* monoclinic HfO2 (space group P21/c), interstitial Ru, charge +3, spin 1/2, about Ci symmetry, nucleus: Hf with 7 O at 2.03 to 2.22 Å, 3.83 Å from the atom with the most spin, mean of 2 alike: r²SCAN on HSE06 geometries net spin on the atom (in its Voronoi cell) 0.004 electrons
* wurtzite Al0.67Sc0.33N alloyed with Gd at 2.08% of the cation sites, stress-free, one quasi-random Al31Sc16GdN48 cell: PBEsol (remark: the same calculation in r2SCAN+rVV10 missed its lab check) optical permittivity perpendicular to c 5.50, optical permittivity along c 5.79